Computed values

Compound & Case & Method & Remark & log10 k (k in s⁻¹) at 200 °C & log10 k (k in s⁻¹) at 300 °C & log10 k (k in s⁻¹) at 400 °C \\
\hline
diffusion of subsurface H toward the Ir(100) surface & hydrogen at 1.7 atoms/nm², resurfacing from the most favorable site at most 2.15 Å deep to the most favorable surface site, quantum tunneling not included & r2SCAN+rVV10 + harmonic transition-state theory on rescaled rev-vdW-DF2 geometries and vibrations & the real surface reconstructs, unlike this one & 9.5 & 10.1 & 10.5 \\